Task: estimate the r2SCAN ΔSCF on r2SCAN+rVV10 geometries result for an O atom (in C5H9O2; bonded to H and C; donating an H bond to O) of reacted acetylacetone (enol) (turned into C5H9O2 (with H from the slab, on Si)) on Si(111) slab with every first-layer Si singly terminated by H (adsorption density 0.87 nm⁻²) (remark: not checked against measurements; other products may be lower).
Answer: core-level O 1s binding-energy shift (relative to O bonded to H and C in gaseous Hacac) -1.31 eV, initial-state part of the O 1s shift (relative to O bonded to H and C in gaseous Hacac) -0.22 eV and final-state (screening) part of the O 1s shift (relative to O bonded to H and C in gaseous Hacac) -1.09 eV

Task: estimate the PBEsol ΔSCF on HSE06 geometries result for an O atom (bonded to 3 Al at 1.76 to 1.95 Å; 2.6 Å from the defect's centre; 5.6 Å into the amorphous Al2O3 from the interface) at an O vacancy (charge 0; 4.5 Å into the amorphous Al2O3 from the interface) in a stack of Al2O3 film on a cation-terminated (001) In0.5Ga0.5As substrate (remark: atoms' shifts narrowly missed their lab check; one small model of the interface; the alloy is an ordered stand-in).
Answer: O 1s core-level shift relative to the same atom in the defect-free structure -0.16 eV, O 1s ΔBE, initial-state part (with defect minus without, same atom) 0.11 eV and contribution of final-state screening to the oxygen 1s XPS shift compared with the same atom without the defect -0.27 eV